First-principles data

rev-vdW-DF2 gives substitutional I on one Sc site 4.8 Å below the Sc-terminated ScSi(010) surface (axes c < a < b) (remark: this method missed its lab check on pure metals; run without spin, though it may be magnetic; metastable, as a structure with a displaced host atom lies lower) an incorporation energy of I in place of Sc (I supplied by gaseous HI minus ½ H₂, displaced atom going to crystalline Sc) of 3.78 eV.

r2SCAN with HSE06 band edges predicts that Rh at the Sc position in bixbyite Sc₂O₃ (on the 8a site with 6 O neighbours at a mean 2.12 Å) (remark: less sure for a partly filled d or f shell; the host's gap may be too narrow) has a (2+/1+) CTL above the VBM of 1.08 eV, a (2+/1+) CTL below the CBM of 4.61 eV, a (1+/0) CTL above the VBM of 1.81 eV, a (1+/0) CTL below the CBM of 3.89 eV, a (0/1−) CTL above the VBM of 4.10 eV and a (0/1−) CTL below the CBM of 1.59 eV.

RPBE-D3(0) on r2SCAN+rVV10 geometries predicts that one H₂ molecule on suspended monolayer 1H-MoS₂ with a vacancy of one Mo atom and all six S atoms bonded to it (remark: r2SCAN+rVV10 missed its lab check on the few such cases measured; the molecule can also react with the sheet) has a physisorption energy E_phys (negative if exothermic) of -0.075 eV.

r2SCAN+rVV10 gives the band of the Si-H stretch of SiH bonded to Ge and two Si (one mode per cell) at the reacting site after the step Ge2H6(g) → Ge2H5* + H* (at the two atoms of one dimer (bare Si and bare Ge)) on (2×1) Si(001) with H termination everywhere else (2.4 nm² cell) (remark: not checked against measurements; the product may have lower forms) an integrated IR absorption intensity per cell, polarised along the surface normal of 19 km/mol.

rev-vdW-DF2 predicts that the band of the antisymmetric C-H stretch of CH2 bonded to two C (one mode per cell) at the reacting site after the step O-H* + Ru(EtCp)(dmpd) → O-Ru(EtCp)* + Hdmpd (dmpd = 2,4-dimethylpentadienyl) on hydroxylated monoclinic HfO2(-111), with 2.3 terminal OH and 2.3 bridging OH per nm² (1.3 nm² cell) (remark: not checked against measurements; the product may have lower forms) has an integrated IR absorption intensity per cell, polarised along the surface normal of 0.4 km/mol.

r2SCAN+rVV10 gives a Cl atom (bonded to W, and to Al of the surface; Cl-W 2.47 Å, Cl-surface Al 2.34 Å; one of 2 alike) of intact adsorbed WCl6 on NiAl(110) (clean surface) (coverage 1.08 per nm²) (remark: partly dissociated, with a bond stretched by over 18%; may be in another magnetic state; at best metastable, as a reacted form is lower) a vertical distance above the highest heavy atom of the adsorbate-free surface of 2.4 Å.

r2SCAN+rVV10 on rev-vdW-DF2 geometries gives an ordered monolayer of the thiol C7H8S (R-SH → RS* + ½ H2, R = benzyl) on bare RuAl(110) (3.99 molecules per nm², 2 per cell) (remark: not checked against measurements; r2SCAN+rVV10's magnetism here may be an artefact) a per-molecule reaction energy ΔE_r (from the uncoated surface and gaseous reactant, ΔE_r < 0 favorable) of -2.70 eV and a substrate work function before coating of 4.82 eV.

r²SCAN predicts that an O atom (bonded to 1 In and 2 Zn; 3.18 Å from the defect) at an O vacancy holding two H (charge 0; as two H on metals; the missing O was bonded to 2 In and 1 Ga; nearest metals In at 1.8 Å, Ga at 2.0 Å, In at 2.9 Å, Zn at 3.1 Å and In at 3.3 Å) in amorphous In-Ga-Zn oxide (In:Ga:Zn = 3:1:1) (remark: such values missed their lab check; a learned potential made the glass; includes a lasting rearrangement of the glass) has a ¹⁷O NMR quadrupolar coupling parameter C_Q of 5.53 MHz and a η_Q of 0.43.

r²SCAN gives Cr at the Cu/TiN coincidence phase boundary with (111) planes facing each other and Ti-terminated TiN (substituting for Cu 1.1 Å from the interface plane, one solute atom per 0.66 nm², matched at 4:3 surface cells, rotated by 30°, TiN strained by -2.4% and -2.4%) (remark: not checked against measurements; an idealized interface, with no sites tried inside the TiN) a ΔE_seg (bulk Cu substitutional reference, negative = exothermic segregation) of 0.04 eV.

HISS + one-dimensional multiphonon theory with HSE06 coupling gives Mg on C's site next to a vacancy of C in C (Fd-3m) (net spin 1 μB at charge +1 and 0 μB at charge 0) (remark: the spin is unsure; may be a broken-symmetry spin state; from an extrapolated curve; such values missed their lab check badly, and real capture can be far faster) a hole capture cross-section σ_p at 300 K via direct multiphonon emission, defect charge q = 0 before capture of 3.8e-17 cm².

HISS gives oxygen interstitial near the heterointerface of an amorphous HfO₂ film on amorphous InGa₃Zn₂O₈ (1.0 Å into the amorphous InGa3Zn2O8 from interface 2, bonded to 1 Hf + 1 In + 2 O at charge +2, bonded to 2 Hf + 1 In at charge -2, Fermi level at the VBM of amorphous InGa3Zn2O8, against O2 molecules) (remark: one site in one model; the defect moves or rebonds away from this site; not converged with the cell's size; not checked against measurements) a ΔE_f, charge state -2 of 5.82 eV.

r2SCAN+rVV10//rev-vdW-DF2 predicts that gaseous HgI2 in the saturated vapor over solid HgI2 (layered structure, space group I41/amd, 8 formula units per primitive cell) (remark: the same calculation in rev-vdW-DF2 missed its lab check on differences between like compounds; melting and decomposition are ignored) has an amount fraction at the temperature at which the equilibrium vapour pressure is 1 Torr of 1.